formula  symmetry  case  method  minimum Fe–Fe separation [angstrom]
B4 Fe1 W7  C2/m, no. 12  dopants close together  r²SCAN  2.529